1. tetragonal Ti2Rh (space group I4/mmm, no. 139): vdW-DF3-opt2 density of electronic states g(E) within roughly 0.2 eV on either side of the Fermi level 0.489 states/eV per atom, average v_F 4.011 10⁵ m/s
2. cubic RhCu (space group Pm-3m, no. 221): optB88-vdW density of electronic states g(E) within roughly 0.2 eV on either side of the Fermi level 1.365 states/eV per atom, average v_F 3.106 10⁵ m/s, spin polarization P close to the Fermi level -31.48 %, highest spin moment of any atom 0.766 μB
3. orthorhombic RhCu2 (space group Cmcm, no. 63): AM05 density of electronic states g(E) within roughly 0.2 eV on either side of the Fermi level 1.068 states/eV per atom
4. tetragonal WPd8 (space group I4/mmm, no. 139), on the lattice of WRu8: HSE density of electronic states g(E) within roughly 0.2 eV on either side of the Fermi level 0.399 states/eV per atom
5. PdTe (space group Fm-3m): GGA-PBEsol density of electronic states g(E) within roughly 0.2 eV on either side of the Fermi level 0.609 states/eV per atom, average v_F 9.518 10⁵ m/s
6. tetragonal Ta5WV4 (space group P4/mmm, no. 123): r2SCAN+rVV10 density of electronic states g(E) within roughly 0.2 eV on either side of the Fermi level 1.440 states/eV per atom
7. tetragonal TbCuAs2 (space group P4/nmm, no. 129): GGA-PBEsol density of electronic states g(E) within roughly 0.2 eV on either side of the Fermi level 1.965 states/eV per atom, spin polarization P close to the Fermi level -86.12 %, highest spin moment of any atom 5.920 μB
8. Y4N3 (space group R-3m): WC density of electronic states g(E) within roughly 0.2 eV on either side of the Fermi level 0.226 states/eV per atom
9. monoclinic Pt2Ni3Al5 (space group C2/m, no. 12), +3% biaxial strain in the (001) plane: HSE density of electronic states g(E) within roughly 0.2 eV on either side of the Fermi level 0.297 states/eV per atom, total energy per atom referenced to zero strain 22.26 meV per atom, avg. in-plane stress (+ = tension) 8.531 GPa
10. hexagonal Y3Rh2CuIn3 (space group P-62m, no. 189): r²SCAN density of electronic states g(E) within roughly 0.2 eV on either side of the Fermi level 0.539 states/eV per atom
11. tetragonal MnNi2Al5 (space group I4/mmm, no. 139): PBEsol+SOC density of electronic states g(E) within roughly 0.2 eV on either side of the Fermi level 0.341 states/eV per atom, highest spin moment of any atom 2.342 μB, maximum absolute local orbital moment 0.014 μB
12. tetragonal VMnAl2 (space group P4/mmm, no. 123), +3% biaxial strain in the (001) plane: GGA-PBEsol density of electronic states g(E) within roughly 0.2 eV on either side of the Fermi level 0.649 states/eV per atom, average v_F 3.104 10⁵ m/s, spin polarization P close to the Fermi level -23.39 %, highest spin moment of any atom 2.114 μB, magnetocrystalline anisotropy K per atom (K > 0 for an easy axis) 0.076 meV per atom, magnetocrystalline anisotropy energy density (positive for an easy axis) 0.903 MJ/m³
13. tetragonal SrMg4Ag5 (space group P4/mmm, no. 123): GGA-PBEsol (remark: doubtful) density of electronic states g(E) within roughly 0.2 eV on either side of the Fermi level 0.417 states/eV per atom
14. trigonal Mn2Rh3Sb (space group P-3m1, no. 164), +3% biaxial strain in the (0001) plane: GGA-PBEsol density of electronic states g(E) within roughly 0.2 eV on either side of the Fermi level 0.598 states/eV per atom, spin polarization P close to the Fermi level -3.38 %, highest spin moment of any atom 3.815 μB, magnetocrystalline anisotropy K per atom (K > 0 for an easy axis) -0.074 meV per atom, magnetocrystalline anisotropy energy density (positive for an easy axis) -0.785 MJ/m³, M_orb for the most magnetic atomic species 0.019 μB
15. tetragonal Nb5MoCo4 (space group P4/mmm, no. 123), -1% biaxial strain in the (001) plane: LDA density of electronic states g(E) within roughly 0.2 eV on either side of the Fermi level 1.166 states/eV per atom
16. tetragonal Hf5MoNi4 (space group P4/mmm, no. 123): HSE density of electronic states g(E) within roughly 0.2 eV on either side of the Fermi level 0.637 states/eV per atom
17. tetragonal SrRhNiBiSb (space group P4/nmm, no. 129): SG4 density of electronic states g(E) within roughly 0.2 eV on either side of the Fermi level 0.718 states/eV per atom
18. tetragonal Nb4W5Mo (space group P4/mmm, no. 123), -2.4% uniaxial strain along [100], other dimensions held: GGA-PBEsol density of electronic states g(E) within roughly 0.2 eV on either side of the Fermi level 0.487 states/eV per atom, total energy per atom referenced to zero strain 14.67 meV per atom, σ (uniaxial, tension positive) -11.63 GPa
19. La2Hg6SiGe (space group Amm2), on the lattice of La2Zn6SiGe: r²SCAN density of electronic states g(E) within roughly 0.2 eV on either side of the Fermi level 0.218 states/eV per atom
20. B2 InY: LDA density of electronic states g(E) within roughly 0.2 eV on either side of the Fermi level 0.502 states/eV per atom, average v_F 4.095 10⁵ m/s
21. rhombohedral Mn5CoNi (space group R3m, no. 160), -1% biaxial strain in the (0001) plane: GGA-PBEsol density of electronic states g(E) within roughly 0.2 eV on either side of the Fermi level 1.413 states/eV per atom, total energy per atom referenced to zero strain 4.104 meV per atom, avg. in-plane stress (+ = tension) -6.734 GPa
22. monoclinic Sb2Ga2STe5 (space group Cm, no. 8): SG4 density of electronic states g(E) within roughly 0.2 eV on either side of the Fermi level 0.135 states/eV per atom
23. cubic BeFe2Si (space group Fm-3m, no. 225), on the lattice of CoFe2Si: GGA-PBEsol density of electronic states g(E) within roughly 0.2 eV on either side of the Fermi level 0.981 states/eV per atom, average v_F 3.224 10⁵ m/s, spin polarization P close to the Fermi level -61.55 %, highest spin moment of any atom 0.645 μB
24. cubic K2UBr6 (space group Fm-3m, no. 225): HSE (remark: doubtful) density of electronic states g(E) within roughly 0.2 eV on either side of the Fermi level 0.918 states/eV per atom, spin polarization P close to the Fermi level 100 %
25. tetragonal LaSb (lanthanum monoantimonide) (space group P4/mmm, no. 123): BEEF-vdW density of electronic states g(E) within roughly 0.2 eV on either side of the Fermi level 0.752 states/eV per atom, average v_F 3.141 10⁵ m/s
26. tetragonal Si5C3 (space group P-4m2, no. 115): WC (remark: doubtful) density of electronic states g(E) within roughly 0.2 eV on either side of the Fermi level 0.277 states/eV per atom
27. rock-salt gallium monotelluride (space group Fm-3m, no. 225), -0.5% uniaxial strain along [110]: r²SCAN density of electronic states g(E) within roughly 0.2 eV on either side of the Fermi level 0.393 states/eV per atom, average v_F 11.46 10⁵ m/s, total energy per atom referenced to zero strain 0.086 meV per atom, σ (uniaxial, tension positive) -0.295 GPa
28. Zr2NiPd (space group Pmc21): optB88-vdW density of electronic states g(E) within roughly 0.2 eV on either side of the Fermi level 0.903 states/eV per atom
29. tetragonal CaMnAs (space group P4/nmm, no. 129), at 4.5 GPa: BLYP density of electronic states g(E) within roughly 0.2 eV on either side of the Fermi level 0.657 states/eV per atom, spin polarization P close to the Fermi level 39.98 %, highest spin moment of any atom 2.333 μB
30. tetragonal MgLaIrGe2 (space group I-4m2, no. 119): TPSS density of electronic states g(E) within roughly 0.2 eV on either side of the Fermi level 0.460 states/eV per atom
31. rhombohedral Sc2Ir3Sn2 (space group R3m, no. 160): r2SCAN+SOC density of electronic states g(E) within roughly 0.2 eV on either side of the Fermi level 0.353 states/eV per atom
32. cubic PuRh3 (space group Pm-3m, no. 221), +1% biaxial strain in the (110) plane: HSE (remark: doubtful: the cells may be in different spin or electronic states, so their differences needn't come from the stated change) density of electronic states g(E) within roughly 0.2 eV on either side of the Fermi level 1.013 states/eV per atom, average v_F 3.330 10⁵ m/s